{"formula": "4H-SiC", "sg": "P6₃mc, hexagonal", "case": "Rh(Si), polytype: 4H, site: Si (hexagonal), charge: +1 e", "xc": "PBEsol (partly with r²SCAN force constants) + T-matrix", "remark": "not checked against measurements; the defect's scattering is probably a little low; a weak resonance can come from the cell's size; from a small supercell, whose images affect the defect strongly", "resonant frequency of phonon–defect scattering [THz]": 4.2}